* CsZnBiF6 (cesium zinc bismuth fluoride) in P312, #149: r²SCANh calculated VBM–CBM gap 5.76 eV
* Ba2AgAuSb2 in Pc, +0.5% uniaxial strain along [100]: DFT-HSE06 calculated VBM–CBM gap 0.34 eV
* ZnN6 (zinc nitride) in P21/c, #14: optB86b-vdW calculated VBM–CBM gap 3.49 eV
* CsK2InCl6 (cesium potassium indium chloride) in R3, #146, (0001) in-plane biaxial strain of -1%: LAK calculated VBM–CBM gap 4.60 eV
* Ti2Cd in Fmmm: DFT-HSE06 calculated VBM–CBM gap 0.00 eV
* BaGa3Si in I4mm: rev-vdW-DF2 calculated VBM–CBM gap 0.00 eV
* WV intermetallic in Pm-3m, #221: HSEsol calculated VBM–CBM gap 0.00 eV
* FeB-type MnB in Pnma, +1% biaxial strain in the (100) plane: DFT-PBEsol calculated VBM–CBM gap 0.00 eV; vs experiment: unstrained MnB (Pnma): band gap = 0 eV (a metal, no gap)
* InGa2P2Sb in Imm2, #44, uniaxially strained by -2.25% along [010], zero transverse strain: DFT-HSE06 calculated VBM–CBM gap 0.99 eV
* LaHfGe (lanthanum hafnium germanide) in P4/nmm, #129: DFT-HSE06 calculated VBM–CBM gap 0.00 eV
* CaMg2CdO4 in Cmmm, -3% biaxial strain in the (001) plane: DD-RSH-CAM calculated VBM–CBM gap 5.44 eV
* RbNaGe2H6 in Pm, #6: DFT-HSE06 calculated VBM–CBM gap 3.00 eV
* InAlMo2O8 (indium aluminum molybdenum oxide) in P-3m1, #164, (0001) biaxial strain, ε_∥ = +1%, ε_⊥ = 0: DFT-HSE06 calculated VBM–CBM gap 4.18 eV
* Cs4Br3I in Cmmm, #65: DFT (LDA) calculated VBM–CBM gap 3.63 eV
* Ge3C in R-3m, #166, using the Si3C cell parameters: HSEsol calculated VBM–CBM gap 0.00 eV
* RbLiCdO2 in P3m1: DFT-HSE06 calculated VBM–CBM gap 2.72 eV